DFT results

| formula | symmetry | case | functional | remark | E$_{vac}$ − E$_{F}$ [eV] |
|---|---|---|---|---|---|
| HfZrNbS6 | - | sheet | r2SCAN+SOC | - | 5.48 |
| Y$_{2}$CI$_{2}$ | - | Hf$_\text{Y}$ in a sheet, site fraction 1/14 | vdW-DF2 | doubtful | 4.59 |
| Hf2TiSe4Te2 | - | neutral Se vacancy (site 2 of 4) in a sheet, 27-atom cell | DFT (r2SCAN) | doubtful | 4.82 |
| intermetallic TaRh (100) | Pmma | 13.6 Å thick film | r2SCAN+rVV10 | - | 4.53 |
| intermetallic TiIr$_{2}$RhAl$_{4}$ (11-20) | R-3m | 4.3 Å thick film | DFT (PBEsol) | not the ground state | 4.60 |
| intermetallic Co$_{2}$PdNi$_{2}$ (10-11) | R-3m | 8.8 Å thick film | DFT (r2SCAN) | - | 4.57 |
| intermetallic V$_{2}$Fe$_{3}$Al | - | slab model of the (101) surface, ~11 Å thick ({310} of the parent cubic lattice), outermost Fe replaced by Cu | DFT (r2SCAN) | doubtful: the cell isn't fully relaxed | 4.12 |
| intermetallic Mo$_{2}$Pd$_{3}$ | - | slab model of the (001) surface, ~10 Å thick ({100} of the parent cubic lattice), outermost Pd replaced by Ni | DFT (r2SCAN) | - | 4.23 |
| intermetallic ScGaAl | - | slab model of the (001) surface, slab thickness of about 8 Å, surface indexed in the ordered cell | DFT (PBEsol) | - | 3.39 |
| Pd2CuAl | I4/mmm | (100) surface, 12.0 Å film | DFT (r2SCAN) | - | 4.61 |
| intermetallic PdNi$_{2}$Sn$_{4}$ (001) | C2/m | 10.1 Å thick film | r2SCAN+SOC | - | 4.37 |
| manganese tin selenide MnSnSe$_{4}$ | P2/m | free-standing 2D crystal, 3L | PBEsol+SOC | - | 5.58 |